Computed values

r2SCAN meta-GGA run on scheelite ScPO4 finished: heat of formation = -3.06 eV/atom
r2SCAN+rVV10 run on RuSi2O7 (I4/m) finished: heat of formation = -2.01 eV/atom